Computed values

freestanding (001)-oriented Hf0.5Zr0.5O2 thin film 6 cation layers thick, cut from the ferroelectric orthorhombic Pca2_1 phase, polar axis: c, ordering: alternate Hf and Zr planes, cell area: 26 Å², adsorbed per face: 4 H2O/cell, positive-to-negative face transfer: 1 H⁺/cell; HSE06 on r²SCAN+rVV10 geometries (remark: not checked against measurements; some molecules are loosely bound and turn easily; sensitive to the arrangement of H; the k-mesh can miss a band edge); ionization energy at the positive polar face 7.36 eV; ionisation energy at the polarisation's negative face 7.40 eV; electron affinity χ of the positively poled surface 1.69 eV; electron affinity of the negative polar surface 1.73 eV; calculated energy gap (counting any surface states) 5.67 eV
substrate-free ZrO2 film 12 cation layers thick, cut parallel to the (001) plane of the tetragonal P42/nmc crystal, Miller indices referred to a 3.6 × 3.6 × 5.2 Å cell, clean surface; one-shot HSE06 on r²SCAN+rVV10 orbitals and geometries (remark: not checked against measurements; the k-mesh can miss a band edge); ionisation energy (mean of both faces) 8.37 eV; E_vac − E_CBM averaged over both faces 3.24 eV; calculated energy gap (counting any surface states) 5.13 eV
substrate-free HfO2 film 6 cation layers thick, cut parallel to the (101) plane of the tetragonal P42/nmc crystal, indexed using lattice parameters 3.6, 3.6 and 5.2 Å, nothing adsorbed, 2 Gd-for-Hf substitution(s) with 1 O vacancy per 45 Å² cell, dopants at the film center; r²SCAN+rVV10 (remark: not checked against measurements; the doped film is only metastable; the k-mesh can miss a band edge; 4f levels left out); ionisation energy on the higher-vacuum-level side 7.16 eV; depth of the valence band maximum below the lower of the two surface vacuum levels 6.73 eV; electron affinity (E_vac − EC), higher-E_vac face 2.80 eV; depth of the conduction band minimum below the lower of the two surface vacuum levels 2.38 eV; calculated energy gap (counting any surface states) 4.36 eV
free-standing wurtzite (P6_3mc) GaN(10-10) slab with 6 cation layers, 2×1 supercell, 3 H2O adsorbed on each surface per 33 Å² cell; one-shot HSE06 on r²SCAN+rVV10 orbitals and geometries (remark: not checked against measurements; some molecules are loosely bound and turn easily; sensitive to the arrangement of H; the k-mesh can miss a band edge); ionisation energy (mean of both faces) 6.96 eV; E_vac − E_CBM averaged over both faces 3.49 eV; calculated energy gap (counting any surface states) 3.47 eV
freestanding (100)-oriented HfO2 thin film 4 cation layers thick, cut from the ferroelectric orthorhombic Pca2_1 phase, polar c axis, bare surfaces; one-shot HSE06 on r²SCAN+rVV10 orbitals and geometries (remark: not checked against measurements; the k-mesh can miss a band edge); ionisation energy (mean of both faces) 8.43 eV; E_vac − E_CBM averaged over both faces 2.83 eV; calculated energy gap (counting any surface states) 5.60 eV
freestanding (-111)-oriented monoclinic Hf0.5Zr0.5O2 (P21/c) thin film with a thickness of 6 cation layers, Hf and Zr in alternate planes, bare, doped with 1 Ti for Hf per 44 Å² cell, dopants in the second cation layer; one-shot HSE06 on r²SCAN+rVV10 orbitals and geometries (remark: not checked against measurements; the k-mesh can miss a band edge); ionization potential (IP) at the face nearest the dopants 7.60 eV; ionization energy (IE) on the side opposite the dopants 7.55 eV; dopant-side electron affinity 2.79 eV; depth of the conduction band minimum below the vacuum level of the far face 2.74 eV; calculated energy gap (counting any surface states) 4.80 eV
8-cation-layer CeO2(110) slab (fluorite, Fm-3m) in vacuum, exchange of one O for 2 Cl on both faces, 1 per face per 42 Å² cell; r²SCAN+rVV10 (remark: not checked against measurements; the k-mesh can miss a band edge); ionisation energy (mean of both faces) 8.16 eV; E_vac − E_CBM averaged over both faces 6.45 eV; calculated energy gap (counting any surface states) 1.71 eV
freestanding (001)-oriented film of GeO2 in the α-PbO2 structure (Pbcn, 6 cation layers thick), Miller indices referred to a 4.3 × 5.3 × 4.8 Å cell, clean surface; one-shot HSE06 on r²SCAN+rVV10 orbitals and geometries (remark: this method missed its lab check; the k-mesh can miss a band edge); ionization energy from the bulk VBM averaged over both surfaces 8.95 eV
free-standing (11-20) film of 8 cation layers cut from hexagonal (P-3m1) La2O3, Miller indices referred to a 3.9 × 3.9 × 6.1 Å cell, clean surface; HSE06 on r²SCAN+rVV10 geometries (remark: not checked against measurements; the k-mesh can miss a band edge); ionisation energy (mean of both faces) 4.66 eV; E_vac − E_CBM averaged over both faces 0.86 eV; calculated energy gap (counting any surface states) 3.79 eV
free-standing rutile (P42/mnm) TiO2(101) slab with 2 cation layers, uncovered surfaces; HSE06 on r²SCAN+rVV10 geometries (remark: this method missed its lab check; the k-mesh can miss a band edge); ionization energy from the bulk VBM averaged over both surfaces 7.20 eV
β-Ga2O3(100) slab in vacuum (6 cation layers, bulk space group C2/m), indexed on a 12.2 × 3.0 × 5.8 Å cell, 2×1 cell, with 2 × (O replaced by 2 F) on each face per 35 Å² cell; one-shot HSE06 on r²SCAN+rVV10 orbitals and geometries (remark: this method missed its lab check; the k-mesh can miss a band edge); ionization energy from the bulk VBM averaged over both surfaces 10.21 eV